crystal & symmetry & case & functional & remark & energy of formation [eV/atom] & measured \\
\hline
Cd2Zn2SeTe3 & R3m & - & GGA-PBE & - & -0.49 & - \\
HgSO4 (mercuric sulfate) & Pmn2_1, no. 31 & - & PW91 & doubtful: it includes the strain energy of another functional's geometry & -1.06 & formation enthalpy -707.5 kJ/mol (298 K) \\
SrMg4Ti & P-6m2 & - & DFT-LDA & - & 0.20 & - \\
Sn2Bi2Te5 & Cm, no. 8 & - & PET-MAD-S 1.6 (machine-learned potential) & - & -0.25 & - \\
Nb2AsP & Imm2, no. 44 & - & GGA-PBE & - & -0.86 & - \\
ScLuIn2O6 & I-42m, no. 121 & - & GGA-PBE & doubtful: it includes the strain energy of another functional's geometry & -1.98 & - \\
Mg3Hg3As2P & P-6, no. 174 & - & PBE+SOC & doubtful: it includes the strain energy of another functional's geometry & -0.22 & - \\
B4N3P & Amm2 & - & GGA-PBEsol & - & -0.66 & - \\
Sn2SeTe & R-3m & - & PET-OMat-S (machine-learned potential) & - & -0.37 & - \\
Ca3Al & Fm-3m & - & r²SCAN & - & -0.05 & - \\
GaAlN2 & Cm, no. 8 & ordering with Cm symmetry, 44% of pairs unlike & PBE+D2 & doubtful: it includes the strain energy of another functional's geometry & -1.08 & - \\
YNbO4 (yttrium niobate) & P-4m2, no. 115 & - & MS2 & doubtful: it includes the strain energy of another functional's geometry & -3.05 & - \\
K4AlTaCl12 & R-3m & - & rev-vdW-DF2 & doubtful: it includes the strain energy of another functional's geometry & -1.86 & - \\
PbAl2SnO6 & Fm-3m, no. 225 & - & GGA-PBEsol & - & -1.93 & - \\
PdCu2AuSn2 & I4mm, no. 107 & - & LAK & - & -0.06 & - \\
Hf3Nb3C4 & P3m1 & - & r²SCAN & - & -0.69 & - \\
TiSi3C4 & P3m1 & - & GGA-PBE & doubtful: it includes the strain energy of another functional's geometry & -0.20 & - \\
Ba2PbSnF8 & P4mm, no. 99 & - & PBE+D3(BJ) & - & -3.14 & - \\
HfVN2 & P-6m2, no. 187 & - & PET-OMat-S (machine-learned potential) & - & -1.32 & - \\
ScN & P63/mmc & - & rev-vdW-DF2 & - & -1.87 & ScN (Fm-3m): formation enthalpy -313.8 kJ/mol (298.15 K) \\
HfWTe8 & P422, no. 89 & - & revTPSS & doubtful: it includes the strain energy of another functional's geometry & -0.29 & - \\
InGa2AlP4 & Pm, no. 6 & - & DFT-LDA & doubtful: it includes the strain energy of another functional's geometry & -0.37 & - \\
CrTeMo2O12 & I4mm & - & GGA-PBE & - & -1.45 & - \\
WMoN2 & P-3m1, no. 164 & - & PW91 & doubtful: it includes the strain energy of another functional's geometry & -0.34 & - \\
NbFe6Si6 & P6/mmm, no. 191 & - & SevenNet-0 (machine-learned potential) & - & -0.49 & - \\
ZrTaCSi & R3m, no. 160 & - & revTPSS & doubtful: it includes the strain energy of another functional's geometry & -0.65 & - \\
Na3H6AsO7 & R3 & - & r²SCAN & doubtful: it includes the strain energy of another functional's geometry & -1.47 & - \\
CoZnO2 & R-3m, no. 166 & initial structure: R-3m & GGA-PBE & not the ground state & -0.92 & - \\
AlTaO4 (aluminum tantalate) & P-4m2, no. 115 & - & DFT-LDA & - & -3.17 & - \\
LiAlPCl & P6_3mc, no. 186 & - & GGA-PBE & doubtful: it includes the strain energy of another functional's geometry & -0.27 & - \\
Fe3CoPt3Ni5 & Pmm2 & - & SevenNet-l3i5 (machine-learned potential) & - & -0.14 & - \\
AuNiPdIn & P3m1, no. 156 & - & GGA-PBEsol & - & 0.10 & - \\